[DFT (r2SCAN)] Ta₂ZnAl (space group I4/mmm), using the Ta₂AuAl cell parameters (remark: doubtful): average Fermi velocity = 5.700 10⁵ m/s, c-axis Drude plasma frequency = 4.373 eV, ρ_0λ along c = 15.77 10⁻¹⁶ Ω m²
[DFT (PBEsol)] LuAlNb₂O₈ (space group Cm) (remark: without LO-TO splitting): highest-frequency Γ mode without LO–TO splitting = 899 cm^-1
[PET-OMat-S (machine-learned potential)] ZrNi₂In₃ (space group P6/mmm) (remark: without LO-TO splitting): highest-frequency Γ mode without LO–TO splitting = 274 cm^-1
[DFT (r2SCAN)] NiZn₂Si (space group I4/mmm), using the NiCu₂Si cell parameters: average nearest-neighbor distance ⟨d_NN⟩ = 2.432 Å, average distance from the Zn site to its 12 nearest neighbors = 2.510 Å
[DFT (r2SCAN)] LuNi₂Si₂ (space group I4/mmm), uniaxially strained by +2% along [100]: lowest Γ-point phonon frequency excluding acoustic modes (imaginary reported as negative) = 133.1 cm^-1
[DFT-LDA] Te₄SbAs₃I₄ (space group Cm): reciprocal of the direction-averaged inverse hole effective mass = 0.539 m_e
[MACE-MPA-0 (machine-learned potential)] V₄InAlC₂ (space group P6̄m2): ΔE_f = -0.5 eV/atom
[HISS] RhSb (space group P6₃/mmc): lowest Γ-point phonon frequency excluding acoustic modes (imaginary reported as negative) = 111.6 cm^-1
[r2SCAN+rVV10] Pd₂Sn₂SeS₅ (space group Cm): ΔE_f = -0.5 eV/atom
[TM] TiNb₂CN₂ (space group Cm): N(E) within ~0.2 eV of E_F = 0.645 states/eV per atom
[LAK] ZrTiTe₄ (space group C2/m), pressurized to 3 GPa: calculated band gap = 0.0 eV
[DFT (PBEsol)] Ir2GaAl (space group P4/mmm): Debye temperature derived from elastic moduli = 300.9 K